DFT results

According to r²SCAN+rVV10, rhombohedral Na$_2$ZrI$_6$ (R-3) has a volume of 37.6 Å³ per atom.